compound & space group & system & theory & work function [eV] \\
\hline
Hf3ZrRh2 & P4/mmm & (110) surface, 6.9 Å film & BEEF-vdW & 4.04 \\
tetragonal Ru4AuAl5 & P4/mmm, #123 & (110) slab, 8.6 Å slab & GGA-PBEsol & 4.83 \\
monoclinic Ti2HfMoC4 & C2/m, #12 & (010) slab, 6.2 Å slab & r²SCAN & 3.89 \\
TaW3N4 & P-6m2 & (11-20) surface, 5.7 Å film & GGA-PBEsol & 4.56 \\
tetragonal Ti2CoPd & P4/mmm, #123 & (110) slab, 9.9 Å slab & GGA-PBEsol & 4.08 \\
hexagonal TaRh3 & P6_3/mmc, #194 & (0001) slab, 6.6 Å slab & r2SCAN+D3(BJ) & 5.02 \\
monoclinic Ta5WC6 & C2/m, #12 & (100) slab, 14.1 Å slab & GGA-PBEsol & 4.24 \\
tetragonal Sc5GeTe4 & I4/m, #87 & (100) slab, 18.2 Å slab & r²SCAN & 3.20 \\